Simulation summary

Cl6MgSn2 (space group C2/m) | r2SCAN+rVV10 | calculated density 3.297 g/cm3 | mean nearest-neighbour (NN) spacing 2.578 angstrom | unit-cell parameter a 16.02 angstrom | unit-cell edge length b 3.893 angstrom | lattice parameter c 7.668 angstrom | β (conventional cell) 91.03 °
NbPt3 (space group Pm-3m), under uniaxial strain of -0.75% in the [001] direction | r²SCAN | calculated density 17.98 g/cm3 | mean nearest-neighbour (NN) spacing 2.803 angstrom | shortest Nb–neighbor distance in the first coordination shell 2.803 angstrom | d_max from Nb to its first coordination shell 2.818 angstrom | average Poisson strain 0.289 %
Y3Sc3AsTe5 (space group Cm) | r²SCAN | calculated density 5.731 g/cm3 | mean nearest-neighbour (NN) spacing 2.800 angstrom | unit-cell parameter a 7.330 angstrom | unit-cell edge length b 12.75 angstrom | lattice parameter c 7.314 angstrom | β (conventional cell) 109.2 °
AuLi4 (space group I4/m) | r²SCAN | calculated density 4.666 g/cm3 | mean nearest-neighbour (NN) spacing 2.720 angstrom | unit-cell parameter a 6.233 angstrom | lattice parameter c 4.117 angstrom | average of the 12 shortest interatomic distances from the Li site 2.840 angstrom
Co3NiPd2 (space group Imma) | r²SCAN | calculated density 9.989 g/cm3 | mean nearest-neighbour (NN) spacing 2.524 angstrom | unit-cell parameter a 3.440 angstrom | unit-cell edge length b 7.539 angstrom | lattice parameter c 11.49 angstrom | average of the 12 shortest interatomic distances from the Co site 2.606 angstrom
FeGa (space group Pm-3m) | r²SCAN (remark: doubtful) | calculated density 8.240 g/cm3
B2NpSi (space group R-3m) | PBEsol | calculated density 8.172 g/cm3 | mean nearest-neighbour (NN) spacing 2.011 angstrom | unit-cell parameter a 7.313 angstrom | lattice parameter c 11.32 angstrom | average of the 2 shortest interatomic distances from the Si site 1.946 angstrom
Al5As5InSb (space group Pmm2) | r²SCAN | calculated density 4.177 g/cm3 | mean nearest-neighbour (NN) spacing 2.500 angstrom | unit-cell parameter a 4.113 angstrom | unit-cell edge length b 4.126 angstrom | lattice parameter c 17.48 angstrom | average of the 4 shortest interatomic distances from the Sb site 2.683 angstrom
BrNPbSr (space group R3m) | r2SCAN+rVV10 | calculated density 6.707 g/cm3 | mean nearest-neighbour (NN) spacing 2.691 angstrom | unit-cell parameter a 3.798 angstrom | lattice parameter c 23.11 angstrom | average of the 6 shortest interatomic distances from the N site 2.583 angstrom
BaGa2Ir (space group P6_3/mmc) | r²SCAN | calculated density 8.216 g/cm3 | mean nearest-neighbour (NN) spacing 2.772 angstrom | unit-cell parameter a 4.299 angstrom | lattice parameter c 11.84 angstrom | minimum pair distance r_min around Ir sites 2.549 angstrom
CaO2PbS2Zn2 (space group P3m1) | rev-vdW-DF2 | calculated density 5.350 g/cm3 | mean nearest-neighbour (NN) spacing 2.145 angstrom | unit-cell parameter a 3.788 angstrom | lattice parameter c 11.85 angstrom | average of the 3 shortest interatomic distances from the Ca site 2.280 angstrom
Cr2O8PbSr (space group I-4m2) | HSE06 | calculated density 4.645 g/cm3 | mean nearest-neighbour (NN) spacing 1.788 angstrom | unit-cell parameter a 7.595 angstrom | lattice parameter c 6.529 angstrom | average of the 8 shortest interatomic distances from the Pb site 2.603 angstrom